* C26H46O4 in P-1: HSE calculated Eg (direct) 4.64 eV, calculated Eg (with SOC) 4.55 eV
* Ra₂CmTaO₆ in Fm3̄m: HSE calculated Eg (direct) 4.11 eV, calculated Eg (with SOC) 3.53 eV